BaCaLa2Te4 (space group P2/m) was studied in r2SCAN+rVV10, where its C_abs/V of a small sphere in water (400–700 nm) equals 6.0 μm²/μm³ and its C_abs/V of a small sphere in water (700–1350 nm) equals 22 μm²/μm³.
Within r2SCAN, Nd4Re2O11 (space group P42/n) is found to have an E_f of -2.96 eV per atom.
Within r2SCAN, La4AgIn3 (space group P4/mmm) is found to have a bulk modulus B of 50 GPa.
Within r2SCAN, RbBiO3 (space group R-3) is found to have a calculated minimum direct band gap with spin-orbit coupling of 1.90 eV.
Within r2SCAN, Sc3PTe (space group P2_1/m) is found to have an elastic modulus c46 of 0.9 GPa.
Ca3PtIn3Si2 (space group P-62m) was studied in r2SCAN, where its C_abs/V of a small sphere in water (400–700 nm) equals 15 μm²/μm³ and its C_abs/V of a small sphere in water (700–1350 nm) equals 3.6 μm²/μm³.
VMnRhIr (space group Pmmm) was studied in r2SCAN, where its saturation magnetisation μ_0M_s equals 0.46 T and its spin polarization ratio at the Fermi level equals -31 %.
Within r2SCAN, RaGa2 (space group P6/mmm) is found to have a C_abs/V of a small sphere in water (400–700 nm) of 14 μm²/μm³ and a C_abs/V of a small sphere in water (700–1350 nm) of 7.6 μm²/μm³.
ScGeSbO6 (space group P4_2nm) was studied in r2SCAN, where its minimum Ge–O interatomic distance equals 1.90 angstrom, its minimum Sb–O interatomic distance equals 1.99 angstrom and its minimum Sc–O interatomic distance equals 2.07 angstrom.
Rb2PbTeS (space group P2_1/m) was studied in r2SCAN+rVV10, where its minimum Pb–S interatomic distance equals 2.55 angstrom, its minimum Pb–Te interatomic distance equals 3.10 angstrom and its minimum Rb–S interatomic distance equals 3.21 angstrom.
Ni5O6 (space group C2/m) was studied in r2SCAN+U, where its slope of E_g versus pressure equals -4.8 meV/GPa, its calculated ∂E_g/∂(ln V) equals 0.78 eV, its calculated hydrostatic deformation potential of the lowest direct gap (dE/d ln V) equals 0.73 eV, its normalized volume derivative of the magnetic moment, (V/M)(dM/dV) equals 0.30 and its bulk modulus (K) equals 164 GPa.
C13H13Cl2CuN3OS (space group P-1) was studied in HSE06, where its calculated minimum direct band gap equals 2.29 eV.